Computed values

hexagonal Ti5Si3 [P63/mcm, #193], nearest-neighbor V_Ti–Cl_i pair, Ti vacancy, Wyckoff position 6g by GGA-PBEsol (remark: not checked against measurements; a lower pair with a displaced host atom isn't counted) => relative formation energy of Cl (most stable site = 0) under extreme Ti-rich conditions, at which a native defect forms at no energy cost 3.44 eV, relative formation energy of Cl (most stable site = 0) under extreme Si-rich conditions, at which a native defect forms at no energy cost 2.02 eV, defect formation energy relative to the lowest-energy Cl site, with chemical potentials halfway between their extremes 2.73 eV
sinoite (Si2N2O), nearest-neighbor N_O–B_Si pair, charge 0, spin 1, about C1 symmetry, nucleus: Si with 4 N at 1.70 to 1.80 Å, 1.8 Å from the atom with the most spin by HSE (remark: the isotropic part lacks core polarization) => eigenvalue of A(²⁹Si) closest to zero 20.7 MHz, ²⁹Si principal hyperfine coupling constant (intermediate in magnitude) 21.9 MHz, largest-magnitude principal component of A(²⁹Si) 22.3 MHz
luzonite-type AlGa3As4, I_As defect, ordered alloy, under the most favorable growth conditions for the defect, Δμ_I = -1.06 eV and Δμ_As = -0.9 eV relative to the elemental phases by r²SCAN with HSE06 band edges (remark: not checked against measurements) => E_form at the VBM (q = +2) 0.41 eV, E_form at the VBM (q = 0) 3.18 eV, E_form (EF at midgap) 2.09 eV
hydroxylated α-Al2O3(0001), with 15.3 bridging OH per nm², C atom (in a molecule with no bond to the surface; bonded to 3 C and Ru; one of 2 alike) of intact adsorbed tricarbonyl(2,3-dimethylbutadiene)ruthenium, coverage 0.73 per nm² by r²SCAN+rVV10 => minimum bond distance r_min(C–C) 1.43 Å, C-C bond length (max) 1.50 Å, carbon–ruthenium bond length 2.22 Å, z coordinate relative to the highest non-hydrogen atom of the slab without adsorbate 3.1 Å
B1-phase Zn0.67Mg0.33O with Sc occupying 8.33% of the cation sites and 4.17% of the cation sites vacant for charge compensation, relaxed lattice parameters and positions (zero stress), one Zn26Mg16Sc4O48 SQS, no configurational averaging by r²SCAN+rVV10 => crystal volume per cation-sublattice site 19.19 Å^3
wurtzite GaN [P63mc, #186], nearest-neighbor Ca_Ga–Be_Ga pair, M_tot = 0 μ_B at q = 0, M_tot = 1 μ_B at q = -1 by r²SCAN (remark: one vibration describes it poorly; from an extrapolated curve; such values missed their lab check) => Huang-Rhys parameter for charge state 0, from the relaxed geometry of charge state -1 14, Huang-Rhys parameter for charge state -1, from the relaxed geometry of charge state 0 56
clean Ni(111), ordered monolayer of the carboxylic acid C3H6O2 (R-COOH → RCOO* + ½ H2, R = ethyl), coverage 5.5 molecules nm⁻², 2 per surface cell by rev-vdW-DF2 => ⟨N_bonds⟩ (molecule–surface) 2 per molecule, average distance from the adsorbate's O to the surface Ni atoms it is bonded to 1.95 Å
PH3 adsorbed on β-Si3N4(0001) carrying 6.0 Cl atoms and 6.0 NH groups per square nanometre, undissociated, 0.67 molecules/nm² by r²SCAN+rVV10 (remark: not checked against measurements) => adsorption energy E_ads (negative = exothermic) -0.15 eV
wurtzite AlN [P63mc, #186], nearest-neighbor Sc_Al–Ca_Al pair, charge -1, atom: Sc with 5 N at 2.00 to 2.89 Å, part of the defect by PBEsol ΔSCF on r²SCAN geometries (remark: such values missed their lab check, which had only other elements) => Sc 2p XPS chemical shift vs. Sc on the Al site (q = 0) -0.74 eV
H2O* → OH* + H* on Ru(0001) with 3.1 Me-amd per nm², 1.59 nm² cell, Me-amd: N,N'-dimethylacetamidinate by rev-vdW-DF2 => stretched O-H bond length in the TS geometry (bond breaking) 1.41 Å, magnitude of the TS imaginary frequency with the slab atoms held fixed 1073 1/cm, net atomic Bader charges summed over the adsorbate in the transition state -0.40 e, E_ZPE(TS) − E_ZPE(IS) -0.19 eV
rhombohedral AlLaO3 [R-3c, #167], diffusion of interstitial bromine, path: the lowest for long-range travel, charge +1 by r²SCAN (remark: rough, as the host's stress is far from linear; a rival form or path lies close; an unconfirmed saddle; depends on the cell's size; not checked against measurements) => lowest eigenvalue of the saddle-point elastic dipole tensor relative to the orientation-averaged ground state (positive for lattice expansion) -10.6 eV, middle principal value of the elastic dipole difference between the transition state and the orientational average of the ground state, positive for expansion -5.0 eV, maximum eigenvalue of the elastic dipole difference P_saddle − ⟨Pgs⟩, with ⟨ ⟩ the average over orientations (positive = expansive) 15.6 eV
CH3CH2I* → C2H5* + I* on Cp-precovered Mo(110) (2.3 Cp/nm²), slab area 1.75 × 10⁻¹⁴ cm² per cell by r²SCAN+rVV10//rev-vdW-DF2 (remark: the same calculation in rev-vdW-DF2 missed its lab check on clean surfaces' barriers) => activation barrier relative to the adsorbed reactant 0.27 eV, ETS − E(separately adsorbed products) 2.66 eV